Crystal, Space group, Case, Theory, Remark, Zr-91 spin-dipolar hyperfine constant A_dip (A∥ = A_iso + 2A_dip) [MHz]
monoclinic ZrO₂, P2₁/c, "vacancy–Sr complex (V_{O}–Sr_{Zr}), charge -1, spin 1/2, on the O site with 3 Zr at a mean 2.09 Å, about C1 symmetry, nucleus: Zr with 7 O at 2.04 to 2.29 Å, 3.53 Å from the atom with the most spin", r2SCAN on HSE06 geometries, "hardly checked against measurements for such a metal; the orbital term is left out, and may be large; the isotropic part lacks core polarization; in a test radical the isotropic part was over 25% off the all-electron value", -0.70